Simulation summary

HSE06 run on alpha-quartz SiO2 (space group P3221), B on Si's site next to interstitial Li, in its lowest form at each charge (remark: not checked against measurements) finished: Ω_rel at q = 0 = -10.6 Å^3, slope of the defect formation energy versus biaxial strain in the (001) plane (tensile positive) for charge state 0 = 26 meV/%, lowest slope of formation energy vs. tensile strain among defect orientations, uniaxial stress along [100], charge 0 = 1 meV/%, highest slope of formation energy vs. tensile strain among defect orientations, uniaxial stress along [100], charge 0 = 18 meV/%
r2SCAN run on cubic wolfram (W) (space group Pm-3n, #223), I interstitial (I(i)), iodine in its most stable position, adjacent to 9 W, with off-site displacement of host W (remark: rough, from a coarse k-mesh) finished: relaxation volume ΔV_rel = 28.5 Å^3
r2SCAN run on tetragonal iridium(IV) oxide (IrO2) (space group P4_2/mnm, #136), S interstitial (S(i)), lowest-energy site, kick-out configuration with S on the O site, S coordinated by 1 O, host O displaced from lattice sites (remark: rough, from a coarse k-mesh) finished: relaxation volume ΔV_rel = 12.0 Å^3
HSE06 run on rhombohedral LaAlO3 (space group R-3c), Si on Al's site next to a vacancy of O, in its lowest form at each charge (remark: rough, as the host's stress is far from linear; not checked against measurements) finished: charge-state +1 relaxation volume, Fermi level pinned to the valence band edge = -4.9 Å^3, relaxation volume of the defect with charge +1, electron chemical potential at the CBM = -6.4 Å^3, strain derivative of the defect formation energy, dE_f/dε, for biaxial tension in the (001) plane, q = +1, EF at the VBM = 114 meV/%, rate of change of the formation energy with uniaxial-stress tensile strain along [100], q = +1, Fermi energy at the valence band edge, lowest value over orientations = -12 meV/%, maximum strain derivative of the defect formation energy over orientations, uniaxial tension along [100], charge state +1, Fermi level at the VBM = 45 meV/%
RPBE run on theta-TaN (space group P-6m2), As on N's site next to a vacancy of N, in the lowest form on its migration path (remark: a rival form or path lies close; a doubtful electronic state; not checked against measurements) finished: relaxation volume ΔV_rel = 14.5 Å^3
HSE06 run on cubic magnesium monoxide (MgO) (space group Fm-3m, #225), F-for-O substitution next to a Ti-for-Mg substitution (F(O)–Ti(Mg)), minimum-energy configuration at every charge state (remark: not checked against measurements) finished: charge-state +1 relaxation volume, Fermi level pinned to the valence band edge = 5.5 Å^3, relaxation volume of the defect with charge +1, electron chemical potential at the CBM = 15.8 Å^3
HSE06 run on baddeleyite-type hafnium(IV) oxide, Ca-for-Hf substitution next to the H interstitial (Ca(Hf)–H(i)), minimum-energy configuration at every charge state (remark: not checked against measurements) finished: charge-state -1 relaxation volume, Fermi level pinned to the valence band edge = 8.2 Å^3, relaxation volume of the defect with charge -1, electron chemical potential at the CBM = 8.1 Å^3, strain derivative of the defect formation energy, dE_f/dε, for biaxial tension in the (001) plane, q = -1, EF at the VBM = -187 meV/%, dE^f/dε under [100] uniaxial tension, charge state -1, EF = EV = -114 meV/%
DD-r²SCAN run on sinoite (disilicon dinitride oxide), Bi-for-Si substitution (Bi(Si)), minimum-energy configuration at every charge state (remark: not checked against measurements) finished: Ω_rel at q = 0 = 13.3 Å^3